First-principles data

According to r2SCAN, K9NTe3 (space group Pm-3m) has a bulk elastic modulus of 17 GPa.